Calculated properties

| Formula | Space group | Case | Theory | Result |
|---|---|---|---|---|
| C7H8O5 | C2/c | - | r²SCAN+rVV10 | electron density-of-states effective mass 7.4 m₀; conduction band effective density of states Nc at 300 K 5.1e+20 cm⁻³; CB1–CB2 separation 0.00 eV; hole effective mass 8.2 m₀; density of states effective mass of holes 7.2 m₀; VB effective density of states at 300 K 4.8e+20 cm⁻³ |
| HfTi2Sn | P4/mmm | - | DFT (r2SCAN) | ρ × λ (worst axis) 18.9 ×10⁻¹⁶ Ω m² |
| Y6TeSe5 | C2/m | - | r²SCAN+rVV10 | C11 126 GPa; C12 48.9 GPa; C13 65.9 GPa; C22 128 GPa; C23 66.3 GPa; C33 108 GPa |
| LiAcAgGe2 | I-4m2 | - | DFT (r2SCAN) | mean Li Bader volume 3.6 Å3; mean Ac Bader volume 26.3 Å3; mean Ag Bader volume 23.4 Å3; mean Ge Bader volume 27.3 Å3 |
| Sr11Ru4O24 | I41/a | 99Ru Mössbauer spectrum | DFT (r2SCAN) | ⟨δ⟩ relative to Ru metal 0.47 mm/s |
| Sc4Ni2InSi4 | C2/m | - | DFT (r2SCAN) | ε2^inter(3 eV) 14; ε2^inter(5 eV) 9.6 |
| C14H20ClN | P2_1 | - | r²SCAN+rVV10 shifted to the HSE06 gap | n∞ 1.69; high-frequency relative permittivity 2.84; refractive index at 589 nm 1.71; birefringence Δn at long wavelengths 0.086; 589 nm birefringence 0.097; Abbe number 35 |
| LaTaPt2Sn2 | Pmn2_1 | - | DFT (r2SCAN) | cell volume per atom 23.4 Å^3/atom |
| La4Cu2Au5 | P2/m | - | DFT (r2SCAN) | density of states at the Fermi level with spin-orbit coupling 0.71 per eV per atom |
| CaGeSe2 | Pmn2_1 | - | r²SCAN+rVV10 | electron effective mass along c 0.20 m₀; me*[100] 0.31 m₀; me* along b 24 m₀ |
| Y2Zr3Rh2 | C2/m | - | DFT (r2SCAN) | density of states at the Fermi level 0.95 per eV per atom |
| LuAl(BO3)2 | R-3 | - | r²SCAN with spin–orbit coupling | hole-band spin splitting 0.00 meV; valence-band spin-splitting strength αv 0.00 eV Å; spin-orbit-induced spin splitting in the conduction band 0.00 meV; spin-splitting strength α in the conduction band 0.00 eV Å |
| CsAgMoCl6 | P312 | - | r²SCAN+U+rVV10 shifted to the HSE06 gap | refractive index perpendicular to the c axis at 589 nm 1.89; refractive index along the c axis at 589 nm 1.81 |
| BiNi2BP2O10 | P2_1/m | - | r²SCAN+U | electron band mass 31.00 m₀ |
| MnFeGa | Pnma | - | DFT (r2SCAN) | saturation magnetisation μ_0M_s 1.69 T; spin polarization of the density of states at the Fermi level -27 % |
| GdBi2AuO6 | P2/m | - | DFT (r2SCAN) | hole eff. mass (20° from [10−1]) 0.64 m₀; hole eff. mass (12° from [101]) 1.3 m₀; effective mass of holes in the b direction 1.9 m₀ |